* wurtzite GaN (P63mc), indium–fluorine defect pair (InGa–FN), charge +1, spin 1/2, about Cs symmetry, nucleus: In with 3 N at 2.12 Å, part of the defect and with the most spin: r2SCAN on HSE06 geometries (remark: this charge is never the stable one; the isotropic part lacks core polarization) isotropic ¹¹⁵In hyperfine coupling a 3544 MHz, axial ¹¹⁵In hyperfine coupling b (A∥ = a + 2b) 115 MHz
* InGaZnO4 (P2/m), tin–lithium defect pair (SnGa–LiZn), Ga and Zn ordered in rows, charge +1, spin 1/2, about C1 symmetry, nucleus: In with 6 O at 2.15 to 2.24 Å, 4.61 Å from the atom with the most spin: r2SCAN on HSE06 geometries (remark: the isotropic part lacks core polarization) isotropic ¹¹⁵In hyperfine coupling a -39.2 MHz, axial ¹¹⁵In hyperfine coupling b (A∥ = a + 2b) 0.69 MHz
* cubic In2O3, indium-site molybdenum (MoIn), charge +1, spin 1, on the In site with 6 O at a mean 2.19 Å, about C2 symmetry, nucleus: In with 6 O at 2.13 to 2.26 Å, 3.38 Å from the atom with the most spin, mean of 2 alike: PBEsol on HSE06 geometries (remark: the isotropic part lacks core polarization) isotropic ¹¹⁵In hyperfine coupling a 161 MHz, axial ¹¹⁵In hyperfine coupling b (A∥ = a + 2b) 2.37 MHz
* rutile SnO2, indium–indium defect pair (InSn–InSn), charge -1, spin 1/2, about Cs symmetry, nucleus: In with 6 O at 2.06 to 2.21 Å, part of the defect, 2.21 Å from the atom with the most spin: HSE06 (remark: the isotropic part lacks core polarization) isotropic ¹¹⁵In hyperfine coupling a -56.8 MHz, axial ¹¹⁵In hyperfine coupling b (A∥ = a + 2b) -1.43 MHz
* zinc-blende InP, carbon–carbon defect pair (CP–CP), charge +1, spin 1/2, about Cs symmetry, nucleus: In with 3 P at 2.55 to 2.60 Å, with the most spin, mean of 2 alike: HSE06 (remark: this charge is never the stable one; the isotropic part lacks core polarization) isotropic ¹¹⁵In hyperfine coupling a 985 MHz, axial ¹¹⁵In hyperfine coupling b (A∥ = a + 2b) 51.2 MHz
* Si-I, indium–gold defect pair (InSi–AuSi), charge -1, spin 1/2, about Cs symmetry, nucleus: In with 3 Si at 2.53 to 2.54 Å and 1 Au at 2.74 Å, part of the defect, 3.84 Å from the atom with the most spin: DD-PBE0 on HSE06 geometries (remark: the isotropic part lacks core polarization) isotropic ¹¹⁵In hyperfine coupling a -45.5 MHz, axial ¹¹⁵In hyperfine coupling b (A∥ = a + 2b) 6.60 MHz
* diamond-cubic Ge (Fd-3m), vacancy–indium defect pair (VGe–InGe), at the measured lattice, charge -2, spin 1/2, about C2h symmetry, nucleus: In with 6 Ge at 2.83 to 2.86 Å, part of the defect, 2.85 Å from the atom with the most spin: PBEsol on HSE06 geometries (remark: probably depends on the cell's size; sensitive to the k-mesh; the isotropic part lacks core polarization) isotropic ¹¹⁵In hyperfine coupling a -83.8 MHz, axial ¹¹⁵In hyperfine coupling b (A∥ = a + 2b) -1.52 MHz